Computed values

PdN6H12O4 (C2/m) by DFT-PBEsol (remark: doubtful: it includes the strain energy of another functional's geometry) => formation energy from the elements -0.46 eV atom⁻¹
tetragonal Y2ScAlO6 (P4/mmm, #123) by DFT-PBE => atomic volume 11.6 Å³ per atom
MgZnSi2O6 (R3), -2.4% uniaxial strain along [11-20] by PET-OMAD-S (machine-learned potential) => atomic volume 8.8 Å³ per atom
trigonal Sn3Ge3Si2 (P3m1, #156) by DFT-r2SCAN => formation energy from the elements 0.15 eV atom⁻¹
trigonal Ga2AlN3 (P3m1, #156), +1.5% uniaxial strain along [11-20] by DFT (LDA) (remark: without LO-TO splitting) => highest-frequency Γ mode without LO–TO splitting 760 1/cm
cubic BaSrZrTiO6 (F-43m, #216), +2% biaxial strain in the (001) plane by optB88-vdW => atomic volume 13.9 Å³ per atom
monoclinic PtPd3Si4 (Pm, #6), +3.6% biaxial strain in the (010) plane by DFT-PBE => density of electronic states g(E) within roughly 0.2 eV on either side of the Fermi level 0.291 states/eV per atom, E(ε) − E(0) 16.29 meV/atom, average in-plane normal stress (+ tensile, − compressive) 4.498 GPa
rhombohedral Cd2BiTaO6 (R-3, #148) by revPBE (remark: doubtful) => reciprocal of the direction-averaged inverse hole effective mass 0.713 mₑ
monoclinic Ta3VO10 (Pm, #6), at 9 GPa by DFT-HSE06 => computed minimum direct energy gap 2.920 eV
orthorhombic GePb3C3Sn (Pmm2, #25) by DFT (LDA) => density of electronic states g(E) within roughly 0.2 eV on either side of the Fermi level 0.172 states/eV per atom
monoclinic In2GaAl3N6 (Cm, #8), -2.4% biaxial strain in the (001) plane by DFT-PBE => lattice parameter a 11.85 Å, lattice parameter b 3.194 Å, c-axis length 7.903 Å, theoretical density 5.317 g cm⁻³, mean nearest-neighbor separation 1.935 Å, distance from gallium to the closest atom in its first coordination shell 1.953 Å
19H-silicon carbide, +0.5% biaxial strain in the (10-10) plane by DFT-PBE => me* 0.40 mₑ; vs measured: unstrained SiC (6H, P63mc): electron mass 0.69 m_e
YScAl2N4 (P2/m) by DFT-PBEsol (remark: doubtful) => me* 0.34 mₑ
monoclinic Ge3Si5 (Cm, #8) by DFT (LDA) => atomic volume 20.6 Å³ per atom
tetragonal Ti2TaNi2Al11 (P4mm, #99), +1% biaxial strain in the (100) plane by PET-OMat-S (machine-learned potential) => atomic volume 15.2 Å³ per atom
monoclinic In3Al2As5 (Cm, #8), -1.5% biaxial strain in the (001) plane by DFT-PBEsol => E(ε) − E(0) 3.831 meV/atom, average in-plane normal stress (+ tensile, − compressive) -1.585 GPa
SnMoS3Se (P3m1) by vdW-DF (remark: doubtful) => density of electronic states g(E) within roughly 0.2 eV on either side of the Fermi level 0.290 states/eV per atom
monoclinic Mg4SeTe3 (Cm, #8), -1.5% biaxial strain in the (001) plane by DFT-PBE => distance from selenium to the furthest atom in its first coordination sphere 2.651 Å, ε⊥ (normal to the (001) plane) 1.621 %
Ru3Ir (P-3m1), -2% biaxial strain in the (11-20) plane by SCAN => density of electronic states g(E) within roughly 0.2 eV on either side of the Fermi level 0.732 states/eV per atom
monoclinic MgCdSn2O4 (Pm, #6) by rev-vdW-DF2 => me* 0.46 mₑ
β-tin germanium by GFN1-xTB (tight binding) => compression modulus 102 GPa; vs measured: Ge (Fd-3m): bulk modulus 77.8 GPa
trigonal CrMoN2 (P-3m1, #164) by PET-OMat-S (machine-learned potential) => polycrystalline shear modulus in the Voigt-Reuss-Hill approximation 184.2 GPa, modulus of elasticity (Hill average) 449.9 GPa, elastic tensor component C11 411.0 GPa, elastic tensor component C12 100.2 GPa, elastic tensor component C13 222.9 GPa, elastic tensor component C33 653.8 GPa
monoclinic MnHgSe2 (Cm, #8), +3% uniaxial strain along [001], other dimensions held by DFT-PBE => mean nearest-neighbor separation 2.592 Å, distance from manganese to the closest atom in its first coordination shell 2.553 Å, distance from manganese to the furthest atom in its first coordination sphere 2.601 Å
hexagonal TiMoS4 (P-6m2, #187) by GFN1-xTB (tight binding) (remark: doubtful: it relaxed to a cell whose proportions differ from the given one's by over 8%) => computed energy gap 0.09 eV